Si on C's site near the interface of SiO2 on 4H-SiC(11-20), 0.3 Å into the 4H-SiC from interface 2, at a site bonded to 1 O + 3 Si by HSE06 (remark: one site in one model; one charge is only metastable; includes a wider rearrangement of the stack; its depth differs with its charge; this method missed its lab check; includes rebonding) → ε_vert(-1 → 0) − E_VBM of 4H-SiC 1.51 eV, relaxation energy after the vertical transition from charge -1 to 0 2.46 eV, mass-weighted displacement ΔQ between charge states 0 and -1 16.1 amu^½ Å